Computed values

When ZnCuBr3 (C2/m, no. 12) is calculated with r2SCAN+rVV10, the mdh* is 5.4 m₀, the hole effective density of states (Nv) at 300 K is 3.1e+20 cm⁻³ and the energy offset between the first and second valence bands is 0.10 eV.
When RuTlBr6 (C2/m, no. 12) is calculated with r2SCAN+rVV10, the mdh* is 6.1 m₀, the hole effective density of states (Nv) at 300 K is 3.8e+20 cm⁻³ and the spacing between the uppermost valence band and the next one of like spin is 0.20 eV.
When PbMo2O5(SeO3)2 (P-1) is calculated with r2SCAN+rVV10, the mdh* is 4.3 m₀, the hole effective density of states (Nv) at 300 K is 2.2e+20 cm⁻³ and the energy offset between the first and second valence bands is 0.24 eV.
When ZnIO4H (Cc, no. 9) is calculated with r2SCAN+rVV10, the mdh* is 4.4 m₀, the hole effective density of states (Nv) at 300 K is 2.3e+20 cm⁻³ and the energy offset between the first and second valence bands is 0.04 eV.
When SnSiSe3 (P21/c, no. 14) is calculated with r2SCAN+rVV10, the mdh* is 2.6 m₀, the hole effective density of states (Nv) at 300 K is 1e+20 cm⁻³ and the energy offset between the first and second valence bands is 0.00 eV.
We ran r2SCAN+rVV10 on TaTlOBr2Cl2 (C2, no. 5) and found that its mdh* is 1.4 m₀, its hole effective density of states (Nv) at 300 K is 4.4e+19 cm⁻³ and its energy offset between the first and second valence bands is 0.24 eV.
When Sb2Se3 (P21/c, no. 14) is calculated with r2SCAN+rVV10, the mdh* is 1.2 m₀, the hole effective density of states (Nv) at 300 K is 3.4e+19 cm⁻³ and the energy offset between the first and second valence bands is 0.16 eV.
We ran r2SCAN+rVV10 on AuTlH2F8 (P-1, no. 2) and found that its mdh* is 4.1 m₀, its hole effective density of states (Nv) at 300 K is 2.1e+20 cm⁻³ and its energy offset between the first and second valence bands is 0.84 eV.